Simulation summary

* tetragonal SmVO4 (I41/amd, tetragonal), at 300 K: DFT (r2SCAN) lattice thermal conductivity κ_L in the a direction 8.2 W/(m·K), lattice thermal conductivity along [010] 8.2 W/(m·K), κ_lat (c axis) 10 W/(m·K)
* GdSF (P4/nmm), at 600 K: DFT (r2SCAN) lattice thermal conductivity 2.5 W/(m·K), lattice thermal conductivity κ_pure of isotopically pure material 2.5 W/(m·K), lattice thermal conductivity at a crystallite size of 100 nm 2.1 W/(m·K), thermal diffusivity α (lattice only) 1.0 mm²/s, constant-volume heat capacity 2.40 MJ/(m³ K), heat-capacity-weighted anharmonic linewidth-to-frequency ratio in percent 5.2
* MgScMoO4 (Imma), at 600 K: r2SCAN+U lattice thermal conductivity 14 W/(m·K), lattice thermal conductivity κ_pure of isotopically pure material 14 W/(m·K), lattice thermal conductivity at a crystallite size of 100 nm 7.6 W/(m·K), thermal diffusivity α (lattice only) 4.2 mm²/s, constant-volume heat capacity 3.21 MJ/(m³ K), heat-capacity-weighted anharmonic linewidth-to-frequency ratio in percent 1.7
* Pb2O3 (R-3, rhombohedral), at 300 K: r2SCAN+rVV10 lattice thermal conductivity 3.6 W/(m·K), lattice thermal conductivity κ_pure of isotopically pure material 3.6 W/(m·K), lattice thermal conductivity at a crystallite size of 100 nm 2.4 W/(m·K), thermal diffusivity α (lattice only) 1.7 mm²/s, constant-volume heat capacity 2.10 MJ/(m³ K), heat-capacity-weighted anharmonic linewidth-to-frequency ratio in percent 2.5